Computed values

a Ba2MgWO6 (100)/BaH2 (100) stack was studied in r2SCAN+rVV10, where its work of separation equals 1.77 J/m², its shortest distance across equals 1.86 Å and its interface dipole equals 0.0411 eV.
Within r2SCAN+rVV10, a MoSe2 (0001)/KNdTe2 (0001) stack is found to have a work of separation of 0.300 J/m², a shortest distance across of 3.28 Å and an interface dipole of 2.39 eV.
Within r2SCAN+rVV10 with HSE06 band edges, a SnSe2/BiOBr heterobilayer (remark: this method failed a lab check: barrier for holes) is found to have a hole barrier from the lower sheet into the upper of -1.44 eV.
Within r2SCAN+rVV10, bilayer HfGeTe4 (remark: this method failed a lab check: work of separation) is found to have a work of separation of 0.356 J/m².
Within r2SCAN+rVV10 with HSE06 band edges, Mg2Si (110) covered by CrN (100) is found to have a valence offset (film less substrate) of -0.525 eV and a conduction offset (film less substrate) of 0.556 eV.
Within r2SCAN, amorphous SiO2/HfO2 with an oxide layer of 50% Al and 50% Be (remark: a learned potential made the glass) is found to have a threshold shift of 0.257 V, an added thickness of 1.53 Å and an energy per cation from its crystalline oxide of 0.467 eV.
Within r2SCAN+rVV10, Sc3 Si1 Te2 [C2/m, No. 12] is found to have a density of 4.89 g/cm³, an energy above competing phases of 2 meV/atom, a cohesive energy of 4.96 eV/atom and a states at Fermi level of 0.42 per eV per atom.
SrZn2P2 (0001) covered by Rb2Te (111) was studied in r2SCAN+rVV10 with HSE06 band edges, where its valence offset (film less substrate) equals -1.02 eV and its conduction offset (film less substrate) equals 0.0570 eV.
a Co2AlSi2 (01-11)/monoclinic MoO2 (10-1) stack was studied in r2SCAN+rVV10, where its work of separation equals 1.78 J/m², its shortest distance across equals 1.66 Å and its contact potential equals -0.145 eV.
Within a dielectric-dependent hybrid with spin–orbit coupling, Ba0.5Pb0.5Zr0.25Hf0.75O3/SrZrO3, (001) orientation, at the in-plane lattice constant of BaSnO3 (remark: this method failed a lab check: barrier for electrons) is found to have an electron barrier from the first layer into the second of 0.622 eV.
Within r2SCAN+rVV10, an Au (111)/CaSnF6 (01-12) stack (remark: this method failed a lab check: work of separation) is found to have a work of separation of 0.330 J/m².
P-6m2 MoP(0001) on Pbca PdS2(001) was studied in r2SCAN+rVV10 with HSE06 band edges (remark: this method failed a lab check: a barrier's change between two metals on one substrate), where its electron barrier equals 0.454 eV and its hole barrier equals 0.452 eV.
a ScGe (001)/LaZn (110) stack, coincidence cell 2 was studied in r2SCAN+rVV10, where its work of separation equals 1.86 J/m², its shortest distance across equals 2.57 Å and its contact potential equals 0.556 eV.
a NbRh3 (100)/BaCu2S2 (001) stack was studied in r2SCAN+rVV10, where its shortest distance across equals 2.32 Å and its interface dipole equals 0.430 eV.
WS2 (0001) covered by Ca4Sb2O (001) was studied in r2SCAN+rVV10 with HSE06 band edges, where its valence offset (film less substrate) equals 1.34 eV and its conduction offset (film less substrate) equals 1.20 eV.
Pa-3 CoS2(100) on I-4 Cu2ZnSnSe4(100) was studied in r2SCAN+rVV10 (remark: this method failed a lab check: work of separation), where its work of separation equals 0.626 J/m².
Within r2SCAN+rVV10, a LaN (100)/CaP (10-10) stack is found to have a work of separation of 0.958 J/m², a shortest distance across of 2.61 Å and an interface dipole of -0.593 eV.
BaO (100) covered by PbS (100) was studied in r2SCAN+rVV10 with HSE06 band edges, where its valence offset (film less substrate) equals 1.43 eV and its conduction offset (film less substrate) equals -1.35 eV.
Within r2SCAN+rVV10, Fm-3m Al(111) on F-43m GaSb(110) is found to have a shortest distance across of 2.57 Å and an interface dipole of -0.228 eV.
Within r2SCAN+rVV10, Pm-3m NdZn(111) on Fm-3m Ir(111) is found to have a work of separation of 3.72 J/m², a shortest distance across of 2.51 Å and a contact potential of -2.96 eV.
a Ti5Se4 (100) contact on AlGaN2 (010) [wurtzite (10-10)] was studied in r2SCAN+rVV10 with HSE06 band edges (remark: this method failed a lab check: a barrier's change between two metals on one substrate), where its electron barrier equals 2.13 eV and its hole barrier equals 2.26 eV.
Within r2SCAN, Al2O3 with a Zn overlayer (remark: a learned potential made the glass) is found to have a work function of the parted electrode of 4.15 eV and a unrelaxed work of separation of 0.793 J/m².
Within r2SCAN+rVV10 with HSE06 band edges, a MoSe2/MoTe2 heterobilayer (remark: this method failed a lab check: barrier for holes) is found to have a hole barrier from the lower sheet into the upper of 0.472 eV.
Within r2SCAN+rVV10 with HSE06 band edges, Fm-3m KBr(100) on Fm-3m LiF(100) is found to have a valence offset (film less substrate) of 3.09 eV and a conduction offset (film less substrate) of -3.24 eV.